| Crystal | Symmetry | Method | Maximum thickness-shear electromechanical coupling coefficient k² [%] | Maximum effective transverse piezoelectric coefficient e31,f [C/m2] | Maximum energy harvesting figure of merit [GPa] |
|---|---|---|---|---|---|
| MgCd7O8 | P3m1 | r2SCAN | 38.9 | 1.98 | 32.3 |